First-principles data

Mo in Im-3m, No. 229, exchange of a solute Hf atom with a neighboring Mo vacancy, jump distance 2.73 Å, fractional displacement (0.5, 0.5, 0.5)
functional: r²SCAN + a wind-force scattering model
remark: this method missed its lab check; its sign is often wrong in transition metals
electron-wind coefficient K, the wind's effective charge times the resistivity (negative if pushed along the electron flow) (current along the jump): 70 μΩ cm

Ru in P63/mmc, No. 194, hop of a host Ru atom into an adjacent Ru vacancy, jump distance 2.7 Å, fractional displacement (1, 1, 0)
functional: r²SCAN + a wind-force scattering model
remark: this method missed its lab check; its sign is often wrong in transition metals
electron-wind coefficient K, the wind's effective charge times the resistivity (negative if pushed along the electron flow) (current along the jump): 128 μΩ cm

Al in Fm-3m, jump of one solute Ge atom into a neighboring Al vacancy, 2.83 Å jump with fractional vector 0, 0.5, 0.5
functional: RPBE + a wind-force scattering model
remark: the same calculation in r2SCAN missed its lab check
electron-wind coefficient K, the wind's effective charge times the resistivity (negative if pushed along the electron flow) (current along the jump): -301 μΩ cm

Ta in Im-3m, No. 229, exchange of a solute Fe atom with a neighboring Ta vacancy, jump distance 2.86 Å, fractional displacement (0.5, 0.5, 0.5)
functional: r²SCAN + a wind-force scattering model
remark: this method missed its lab check; its sign is often wrong in transition metals
electron-wind coefficient K, the wind's effective charge times the resistivity (negative if pushed along the electron flow) (current along the jump): 88 μΩ cm

Ag in Fm-3m, No. 225, exchange of a solute Ir atom with a neighboring Ag vacancy, jump distance 2.9 Å, fractional displacement (0, 0.5, 0.5)
functional: r²SCAN + a wind-force scattering model
remark: this method missed its lab check
electron-wind coefficient K, the wind's effective charge times the resistivity (negative if pushed along the electron flow) (current along the jump): -526 μΩ cm

Nb in Im-3m, No. 229, exchange of a solute W atom with a neighboring Nb vacancy, jump distance 2.86 Å, fractional displacement (0.5, 0.5, 0.5)
functional: PBEsol + a wind-force scattering model
remark: the same calculation in r2SCAN missed its lab check; its sign is often wrong in transition metals
electron-wind coefficient K, the wind's effective charge times the resistivity (negative if pushed along the electron flow) (current along the jump): 100 μΩ cm

CuAl in C2/m, No. 12, hop of a host Cu atom into an adjacent Cu vacancy, 2.62 Å hop, Δr = (0.13, -0.5, -0.01) in fractional coordinates of the cell with β = 125°, Cu 4i site (NN Al, 2.38 Å) → Cu 4i site (NN Al, 2.49 Å)
functional: RPBE + a wind-force scattering model
remark: the same calculation in r2SCAN missed its lab check
electron-wind coefficient K, the wind's effective charge times the resistivity (negative if pushed along the electron flow) (current along the jump): -78 μΩ cm